First-principles data

compound	system	method	remark	shortest N–Ta bond length [Å]	N-Ta bond length (max) [Å]	distance from surface N to the bonded W atom of the adsorbate [Å]
bare cubic TaN(100), distorted	surface N atom (bonded to 5 Ta, and to W of the adsorbate; 0.5 Å below the adsorbate-free surface's top heavy atom) beside reacted W(NtBu)2(NMe2)2 (split into C10H24N3W (on N and Ta) and C2H6N (on Ta)), coverage 0.65 per nm²	r²SCAN+rVV10	the thin slab distorts; the surface is metastable, as it has a lower form; other products may be lower	2.08	2.27	2.22